We ran a collision-limit estimate on r2SCAN-D4//PBE0-D3(BJ) on the gas-phase reaction Ta(NtBu)Cl3 → Ta(NtBu)Cl2 + Cl (remark: not checked against measurements) and found that its upper limit of log10 k∞ (k∞ in s⁻¹) at 200 °C is -34.7, its upper limit of log10 k∞ (k∞ in s⁻¹) at 300 °C is -25.5 and its upper limit of log10 k∞ (k∞ in s⁻¹) at 400 °C is -19.0. We ran a collision-limit estimate on ωB97M(2)//PBE0-D3(BJ) on the gas-phase reaction AlH2(vinyl) → AlH2 + vinyl (remark: not checked against measurements) and found that its upper limit of log10 k∞ (k∞ in s⁻¹) at 200 °C is -24.5, its upper limit of log10 k∞ (k∞ in s⁻¹) at 300 °C is -17.1 and its upper limit of log10 k∞ (k∞ in s⁻¹) at 400 °C is -11.9. We ran a collision-limit estimate on PBE0-D3(BJ) on the gas-phase reaction SiCp(NMe2)3 → Si(NMe2)3 + Cp (remark: not checked against measurements) and found that its upper limit of log10 k∞ (k∞ in s⁻¹) at 200 °C is -12.0, its upper limit of log10 k∞ (k∞ in s⁻¹) at 300 °C is -6.2 and its upper limit of log10 k∞ (k∞ in s⁻¹) at 400 °C is -2.2. When the gas-phase reaction [Bi(OH)3]2 → 2 Bi(OH)3 is calculated with a collision-limit estimate on PBE0-D3(BJ) (remark: not checked against measurements), the upper limit of log10 k∞ (k∞ in s⁻¹) at 200 °C is 10.1, the upper limit of log10 k∞ (k∞ in s⁻¹) at 300 °C is 11.7 and the upper limit of log10 k∞ (k∞ in s⁻¹) at 400 °C is 12.8. We ran a collision-limit estimate on CCSD(T)//PBE0-D3(BJ) on the gas-phase reaction HfCl3I → HfCl2I + Cl (remark: not checked against measurements) and found that its upper limit of log10 k∞ (k∞ in s⁻¹) at 200 °C is -38.0, its upper limit of log10 k∞ (k∞ in s⁻¹) at 300 °C is -28.4 and its upper limit of log10 k∞ (k∞ in s⁻¹) at 400 °C is -21.6. When the gas-phase reaction Sb(OH)3 → Sb(OH)2 + OH is calculated with a collision-limit estimate on ωB97M-V//PBE0-D3(BJ) (remark: not checked against measurements), the upper limit of log10 k∞ (k∞ in s⁻¹) at 200 °C is -23.4, the upper limit of log10 k∞ (k∞ in s⁻¹) at 300 °C is -16.2 and the upper limit of log10 k∞ (k∞ in s⁻¹) at 400 °C is -11.2. When the gas-phase reaction Co(allyl)(CO)3 → Co(CO)3 + allyl is calculated with a collision-limit estimate on r2SCAN-D4//PBE0-D3(BJ) (remark: not checked against measurements), the upper limit of log10 k∞ (k∞ in s⁻¹) at 200 °C is -6.0, the upper limit of log10 k∞ (k∞ in s⁻¹) at 300 °C is -1.5 and the upper limit of log10 k∞ (k∞ in s⁻¹) at 400 °C is 1.7. When the gas-phase reaction Ti(NiPr2)(OMe)3 → Ti(OMe)3 + NiPr2 is calculated with a collision-limit estimate on CCSD(T)//PBE0-D3(BJ) (remark: not checked against measurements), the upper limit of log10 k∞ (k∞ in s⁻¹) at 200 °C is -12.0, the upper limit of log10 k∞ (k∞ in s⁻¹) at 300 °C is -6.1 and the upper limit of log10 k∞ (k∞ in s⁻¹) at 400 °C is -2.0. When the gas-phase reaction InMe2(NEt2) → InMe(NEt2) + Me is calculated with a collision-limit estimate on PBE0-D3(BJ) (remark: not checked against measurements), the upper limit of log10 k∞ (k∞ in s⁻¹) at 200 °C is -9.9, the upper limit of log10 k∞ (k∞ in s⁻¹) at 300 °C is -5.0 and the upper limit of log10 k∞ (k∞ in s⁻¹) at 400 °C is -1.5. When the gas-phase reaction ZnCl(OSiH3) → Zn(OSiH3) + Cl is calculated with a collision-limit estimate on ωB97M(2)//PBE0-D3(BJ) (remark: not checked against measurements), the upper limit of log10 k∞ (k∞ in s⁻¹) at 200 °C is -30.8, the upper limit of log10 k∞ (k∞ in s⁻¹) at 300 °C is -22.5 and the upper limit of log10 k∞ (k∞ in s⁻¹) at 400 °C is -16.7. We ran a collision-limit estimate on r2SCAN-D4//PBE0-D3(BJ) on the gas-phase reaction Fe(CO)5 → Fe(CO)4 + CO (remark: not checked against measurements; a ground state's spin is unsure) and found that its upper limit of log10 k∞ (k∞ in s⁻¹) at 200 °C is -0.4, its upper limit of log10 k∞ (k∞ in s⁻¹) at 300 °C is 3.1 and its upper limit of log10 k∞ (k∞ in s⁻¹) at 400 °C is 5.5. We ran a collision-limit estimate on ωB97M(2)//PBE0-D3(BJ) on the gas-phase reaction NbO(OMe)3 → NbO(OMe)2 + OMe (remark: not checked against measurements) and found that its upper limit of log10 k∞ (k∞ in s⁻¹) at 200 °C is -30.0, its upper limit of log10 k∞ (k∞ in s⁻¹) at 300 °C is -21.3 and its upper limit of log10 k∞ (k∞ in s⁻¹) at 400 °C is -15.2. We ran a collision-limit estimate on CCSD(T)//PBE0-D3(BJ) on the gas-phase reaction Sb(CF3)3 → Sb(CF3)2 + CF3 (remark: not checked against measurements) and found that its upper limit of log10 k∞ (k∞ in s⁻¹) at 200 °C is -5.3, its upper limit of log10 k∞ (k∞ in s⁻¹) at 300 °C is -0.9 and its upper limit of log10 k∞ (k∞ in s⁻¹) at 400 °C is 2.1. When the gas-phase reaction P(OSiMe3)3 → P(OSiMe3)2 + OSiMe3 is calculated with a collision-limit estimate on ωB97M-V//PBE0-D3(BJ) (remark: not checked against measurements), the upper limit of log10 k∞ (k∞ in s⁻¹) at 200 °C is -29.6, the upper limit of log10 k∞ (k∞ in s⁻¹) at 300 °C is -20.8 and the upper limit of log10 k∞ (k∞ in s⁻¹) at 400 °C is -14.5. When the gas-phase reaction [Al(iBu)3]2 → 2 Al(iBu)3 is calculated with a collision-limit estimate on ωB97M-V//PBE0-D3(BJ) (remark: not checked against measurements), the upper limit of log10 k∞ (k∞ in s⁻¹) at 200 °C is 12.8. When the gas-phase reaction [GaCl2(NEtMe)]2 → 2 GaCl2(NEtMe) is calculated with a collision-limit estimate on PBE0-D3(BJ) (remark: not checked against measurements), the upper limit of log10 k∞ (k∞ in s⁻¹) at 200 °C is -4.2, the upper limit of log10 k∞ (k∞ in s⁻¹) at 300 °C is 0.2 and the upper limit of log10 k∞ (k∞ in s⁻¹) at 400 °C is 3.3. When the gas-phase reaction SiH2I2 → SiH2I + I is calculated with a collision-limit estimate on ωB97M-V//PBE0-D3(BJ) (remark: not checked against measurements), the upper limit of log10 k∞ (k∞ in s⁻¹) at 200 °C is -15.4, the upper limit of log10 k∞ (k∞ in s⁻¹) at 300 °C is -9.7 and the upper limit of log10 k∞ (k∞ in s⁻¹) at 400 °C is -5.8. We ran a collision-limit estimate on PBE0-D3(BJ) on the gas-phase reaction MoBr4 → MoBr3 + Br (remark: not checked against measurements) and found that its upper limit of log10 k∞ (k∞ in s⁻¹) at 200 °C is -13.5, its upper limit of log10 k∞ (k∞ in s⁻¹) at 300 °C is -8.1 and its upper limit of log10 k∞ (k∞ in s⁻¹) at 400 °C is -4.3. When the gas-phase reaction La(OAc)3 → La(OAc)2 + OAc is calculated with a collision-limit estimate on PBE0-D3(BJ) (remark: not checked against measurements; the functionals disagree widely), the upper limit of log10 k∞ (k∞ in s⁻¹) at 200 °C is -42.4, the upper limit of log10 k∞ (k∞ in s⁻¹) at 300 °C is -31.6 and the upper limit of log10 k∞ (k∞ in s⁻¹) at 400 °C is -24.1. When the gas-phase reaction Sn(NMe2)3(OiPr) → Sn(NMe2)3 + OiPr is calculated with a collision-limit estimate on r2SCAN-D4//PBE0-D3(BJ) (remark: not checked against measurements), the upper limit of log10 k∞ (k∞ in s⁻¹) at 200 °C is -9.5, the upper limit of log10 k∞ (k∞ in s⁻¹) at 300 °C is -4.3 and the upper limit of log10 k∞ (k∞ in s⁻¹) at 400 °C is -0.7. When the gas-phase reaction [Ga(NMe2)]2 → 2 Ga(NMe2) is calculated with a collision-limit estimate on r2SCAN-D4//PBE0-D3(BJ) (remark: not checked against measurements), the upper limit of log10 k∞ (k∞ in s⁻¹) at 200 °C is 8.8, the upper limit of log10 k∞ (k∞ in s⁻¹) at 300 °C is 10.5 and the upper limit of log10 k∞ (k∞ in s⁻¹) at 400 °C is 11.6. When the gas-phase reaction Si(NMe2)3(NEt2) → Si(NMe2)2(NEt2) + NMe2 is calculated with a collision-limit estimate on PBE0-D3(BJ) (remark: not checked against measurements), the upper limit of log10 k∞ (k∞ in s⁻¹) at 200 °C is -21.8, the upper limit of log10 k∞ (k∞ in s⁻¹) at 300 °C is -14.4 and the upper limit of log10 k∞ (k∞ in s⁻¹) at 400 °C is -9.2. We ran a collision-limit estimate on PBE0-D3(BJ) on the gas-phase reaction Al(tfac)3 → Al(tfac)2 + tfac (tfac: trifluoroacetylacetonato) (remark: not checked against measurements) and found that its upper limit of log10 k∞ (k∞ in s⁻¹) at 200 °C is -23.2, its upper limit of log10 k∞ (k∞ in s⁻¹) at 300 °C is -15.3 and its upper limit of log10 k∞ (k∞ in s⁻¹) at 400 °C is -9.8. We ran a collision-limit estimate on CCSD(T)//PBE0-D3(BJ) on the gas-phase reaction S(NEtMe)2 → S(NEtMe) + NEtMe (remark: not checked against measurements) and found that its upper limit of log10 k∞ (k∞ in s⁻¹) at 200 °C is -1.5, its upper limit of log10 k∞ (k∞ in s⁻¹) at 300 °C is 2.4 and its upper limit of log10 k∞ (k∞ in s⁻¹) at 400 °C is 5.1. We ran a collision-limit estimate on ωB97M(2)//PBE0-D3(BJ) on the gas-phase reaction Te(NiPr2)2 → Te(NiPr2) + NiPr2 (remark: not checked against measurements) and found that its upper limit of log10 k∞ (k∞ in s⁻¹) at 200 °C is 2.0, its upper limit of log10 k∞ (k∞ in s⁻¹) at 300 °C is 5.3 and its upper limit of log10 k∞ (k∞ in s⁻¹) at 400 °C is 7.6. When the gas-phase reaction Ni(CO)3(SMe2) → Ni(CO)3 + Me2S is calculated with a collision-limit estimate on ωB97M(2)//PBE0-D3(BJ) (remark: not checked against measurements), the upper limit of log10 k∞ (k∞ in s⁻¹) at 200 °C is 4.4, the upper limit of log10 k∞ (k∞ in s⁻¹) at 300 °C is 6.8 and the upper limit of log10 k∞ (k∞ in s⁻¹) at 400 °C is 8.5. When the gas-phase reaction GaMe3(NH3) → GaMe3 + NH3 is calculated with a collision-limit estimate on r2SCAN-D4//PBE0-D3(BJ) (remark: not checked against measurements), the upper limit of log10 k∞ (k∞ in s⁻¹) at 200 °C is 9.8, the upper limit of log10 k∞ (k∞ in s⁻¹) at 300 °C is 11.0 and the upper limit of log10 k∞ (k∞ in s⁻¹) at 400 °C is 11.9. We ran a collision-limit estimate on r2SCAN-D4//PBE0-D3(BJ) on the gas-phase reaction Hf(OH)(OMe)3 → Hf(OMe)3 + OH (remark: not checked against measurements) and found that its upper limit of log10 k∞ (k∞ in s⁻¹) at 200 °C is -39.0, its upper limit of log10 k∞ (k∞ in s⁻¹) at 300 °C is -29.0 and its upper limit of log10 k∞ (k∞ in s⁻¹) at 400 °C is -21.9. We ran a collision-limit estimate on r2SCAN-D4//PBE0-D3(BJ) on the gas-phase reaction [In(CF3)3]2 → 2 In(CF3)3 (remark: not checked against measurements; the dimer is a loose pair) and found that its upper limit of log10 k∞ (k∞ in s⁻¹) at 200 °C is 12.9. We ran a collision-limit estimate on CCSD(T)//PBE0-D3(BJ) on the gas-phase reaction SiMe3(hmds) → SiMe3 + hmds (hmds: bis(trimethylsilyl)amido) (remark: not checked against measurements) and found that its upper limit of log10 k∞ (k∞ in s⁻¹) at 200 °C is -28.7, its upper limit of log10 k∞ (k∞ in s⁻¹) at 300 °C is -19.9 and its upper limit of log10 k∞ (k∞ in s⁻¹) at 400 °C is -13.7. We ran a collision-limit estimate on r2SCAN-D4//PBE0-D3(BJ) on the gas-phase reaction Sc(OMe)3 → Sc(OMe)2 + OMe (remark: not checked against measurements) and found that its upper limit of log10 k∞ (k∞ in s⁻¹) at 200 °C is -32.0, its upper limit of log10 k∞ (k∞ in s⁻¹) at 300 °C is -23.2 and its upper limit of log10 k∞ (k∞ in s⁻¹) at 400 °C is -17.1. When the gas-phase reaction In(OEt)3 → In(OEt)2 + OEt is calculated with a collision-limit estimate on CCSD(T)//PBE0-D3(BJ) (remark: not checked against measurements), the upper limit of log10 k∞ (k∞ in s⁻¹) at 200 °C is -13.1, the upper limit of log10 k∞ (k∞ in s⁻¹) at 300 °C is -7.3 and the upper limit of log10 k∞ (k∞ in s⁻¹) at 400 °C is -3.2.